1. tetragonal Hf2CrSi2 (P4/mbm, tetragonal): PBEsol+DMFT long-time d-shell moment in the paramagnet (maximum over sites) 0.750 μ_B, largest unscreened (instantaneous) d-shell local moment 2.140 μ_B
2. orthorhombic La2VRh3As4 (C222, orthorhombic), Pb atom occupying an As lattice site (site 2 of 3), 1 of 12 replaced: PBEsol+DMFT long-time d-shell moment in the paramagnet (maximum over sites) 1.827 μ_B, largest unscreened (instantaneous) d-shell local moment 2.551 μ_B
3. trigonal Cr4TiSe8 (P-3m1, trigonal), As atom occupying a Se lattice site (4-fold site), 1 of 16 replaced: PBEsol+DMFT long-time d-shell moment in the paramagnet (maximum over sites) 3.207 μ_B, largest unscreened (instantaneous) d-shell local moment 3.464 μ_B
4. trigonal Ta2MoCo8Ni (P3m1, trigonal): PBEsol+DMFT long-time d-shell moment in the paramagnet (maximum over sites) 0.616 μ_B, largest unscreened (instantaneous) d-shell local moment 1.794 μ_B
5. MoPt2SiGe2 (Pmc21): PBEsol+DMFT long-time d-shell moment in the paramagnet (maximum over sites) 0.044 μ_B, largest unscreened (instantaneous) d-shell local moment 1.698 μ_B, mass enhancement factor 1.043
6. tetragonal Fe2NiAl3 (P4/mmm, tetragonal): PBEsol+DMFT long-time d-shell moment in the paramagnet (maximum over sites) 0.463 μ_B, largest unscreened (instantaneous) d-shell local moment 1.674 μ_B
7. cubic Cs2VBr6 (Fm-3m, cubic): PBEsol+DMFT long-time d-shell moment in the paramagnet (maximum over sites) 1.116 μ_B, largest unscreened (instantaneous) d-shell local moment 1.741 μ_B
8. monoclinic ZrTiC (C2/m, monoclinic): PBEsol+DMFT long-time d-shell moment in the paramagnet (maximum over sites) 0.114 μ_B, largest unscreened (instantaneous) d-shell local moment 1.555 μ_B, mass enhancement factor 1.082